Computed values

## InN in R3m
r2SCAN, with independent particles results
film extinction coefficient at 193 nm: 1.17
real part of the film's complex refractive index at 193 nm: 2.11

## HgTaSe2 in P-6m2, hexagonal
r2SCAN+rVV10, with independent particles results
film extinction coefficient at 193 nm: 2.10
real part of the film's complex refractive index at 193 nm: 1.88
absorber thickness for OD = 3 at λ = 193 nm: 51 nm

## Ir3Ge2Te in P21/m, monoclinic
r2SCAN, with independent particles results
film extinction coefficient at 193 nm: 2.20
real part of the film's complex refractive index at 193 nm: 1.99
absorber thickness for OD = 3 at λ = 193 nm: 48 nm

## HfTaWSb in Cmcm, orthorhombic
r2SCAN+rVV10, with independent particles results
film extinction coefficient at 193 nm: 2.67
real part of the film's complex refractive index at 193 nm: 1.77
absorber thickness for OD = 3 at λ = 193 nm: 40 nm